{"formula": "Y2ScInN4", "sg": "I-4m2", "case": "Si at the In position, 1 in 4", "xc": "PET-MAD-S 1.6 (machine-learned potential)", "substitution energy E_sub [eV]": -0.34}